Calculated properties

1. atomic O adsorbed on fluorinated monoclinic HfO2(001), with 7.6 bridging F per nm², adsorbate loading of 0.95 per nm²: r²SCAN+rVV10 (remark: one of several forms of this termination; the surface is metastable, as it has a lower form) surface distortion energy 1.59 eV, interaction energy between the distorted adsorbate and distorted surface -3.59 eV, non-local dispersion part of the adsorption energy -0.13 eV, ΔE_ZPE on adsorption 0.09 eV, top harmonic vibrational wavenumber of the adsorbate 910 1/cm
2. the reaction SiHOC(CH3)(CHC(CH3)(O))* → acac* + SiH* on Ir(211), acac: acetylacetonate: rev-vdW-DF2 d(O–Si) at the transition state for the bond being cleaved 2.16 Å, rigid-slab imaginary frequency at the first-order saddle point, given as a positive number 196 1/cm, net charge on the adsorbate at the saddle point (Bader partitioning) 0.44 e, zero-point energy contribution to the forward activation barrier -0.05 eV
3. gaseous Mo(O2CH)⁻, septet, anion of: (formato)molybdenum: ωB97M-V//ωB97X-D3(BJ) (remark: a ground state's spin is unsure) quintet electronic energy relative to the septet 0.01 eV
4. bare rutile SnO2(110), ordered monolayer of the thiol C12H26S (R-SH → RS* + H*, R = dodecyl, H* on a surface anion): rev-vdW-DF2 (remark: not checked against measurements; sensitive to the slab's thickness; a small difference, which magnifies errors) reaction energy ΔEr per molecule inserted into the monolayer (from 2.33 to 3.11 molecules/nm², negative if downhill) -2.2 eV
5. the reaction Ir(CH2CHCH2)2* → Ir(CH2CHCH2)* + CH2CHCH2* on Al/Ir-terminated IrAl(110): harmonic transition-state theory on r²SCAN+rVV10//rev-vdW-DF2 (remark: the same calculation in rev-vdW-DF2 missed its lab check on barriers; no saddle, and the path may rise further) log10(k_rev/s⁻¹) at 300 °C, per site at unit coverages 6.1
6. isolated neutral C–Ga atom pair, lowest-energy electronic solution found, vs. two non-interacting atoms: scalar-relativistic LDA (remark: not checked against measurements) E_int at R = 0.125 Å 8942.5 eV, E_int at R = 0.15 Å 6454.8 eV, E_int at R = 0.2 Å 3655.9 eV, E_int at R = 0.25 Å 2266.1 eV, E_int at R = 0.3 Å 1512.7 eV, E_int at R = 0.35 Å 1062.7 eV
7. an O vacancy in amorphous In-Ga-Zn oxide (In:Ga:Zn = 3:1:1), 168-atom sample no. 3: HSE06 (relaxed in HSE06) + transition-state theory with r²SCAN prefactors (remark: a learned potential made the glass; not checked against measurements; the highest saddle's energy is only estimated) log10 diffusion coefficient (cm²/s) of the defect with charge +2 at T = 100 °C -19.6, log10 diffusion coefficient (cm²/s) of the defect with charge +2 at T = 200 °C -15.7, log10 diffusion coefficient (cm²/s) of the defect with charge +2 at T = 300 °C -13.2, log10 diffusion coefficient (cm²/s) of the defect with charge +2 at T = 400 °C -11.5
8. HfZrO4 in Pc, F on O's site, polar orthorhombic phase, Hf and Zr in alternate (001) planes, charge +1, on the O site with 2 Hf at 2.04 to 2.13 Å and 1 Zr at 2.17 Å: r²SCAN (remark: such values missed their lab check) initial-state chemical shift of the oxygen 1s binding energy for one atom 3.0 Å from the centre of the defect, referenced to the perfect lattice 0.15 eV, initial-state chemical shift of the oxygen 1s binding energy for one atom 3.1 Å from the centre of the defect, referenced to the perfect lattice 0.17 eV, initial-state chemical shift of the oxygen 1s binding energy for one atom 3.4 Å from the centre of the defect, referenced to the perfect lattice 0.17 eV, initial-state chemical shift of the oxygen 1s binding energy for one atom 3.7 Å from the centre of the defect, referenced to the perfect lattice 0.22 eV, initial-state chemical shift of the oxygen 1s binding energy for one atom 4.2 Å from the centre of the defect, referenced to the perfect lattice 0.33 eV, O 1s core-electron binding energy shift ΔCEBE referenced to defect-free bulk (initial-state model, mean of 2 atoms at a distance of 4.3 Å from the defect centre) 0.29 eV
9. NaCl-type tin arsenide, r2SCAN-relaxed structure: HSE ballistic conductance per unit area across the (001) plane 0.692 ×10¹⁵ S/m², ballistic conductance per unit area across the (110) plane 0.794 ×10¹⁵ S/m², ballistic conductance per unit area across the (111) plane 0.839 ×10¹⁵ S/m²
10. germanium in Fd-3m, 90° Shockley partial dislocation with an F interstitial, Burgers vector 1/6⟨112⟩, line along ⟨110⟩, glide plane (111), core structure: glide set, with the double-period reconstruction, one defect per 16.1 Å of line: r²SCAN nearest-neighbour distance of F in the bulk, charge state -1 2.42 Å, Löwdin atomic charge on F in the bulk (q = -1) -0.58 e
11. O-site Cl dopant in a-InGaZnO4 (270 K/ps quench), O site with Ga–O = 1.84 Å, Zn–O = 2.05, 2.18 Å and In–O = 2.14 Å before defect formation: r²SCAN (remark: a learned potential made the glass; not checked against measurements; one site in one model; in a larger cell the conduction band may take its electrons) (-1/+1) charge transition level below the CBM -0.69 eV
12. isolated neutral Pd–Bi atom pair, lowest-energy electronic solution found, vs. two non-interacting atoms: scalar-relativistic LDA (remark: not checked against measurements) E_int at R = 0.4 Å 8426.2 eV, E_int at R = 0.45 Å 5892.5 eV, E_int at R = 0.5 Å 4260.0 eV, E_int at R = 0.6 Å 2389.3 eV, E_int at R = 0.7 Å 1384.1 eV, E_int at R = 0.8 Å 821.3 eV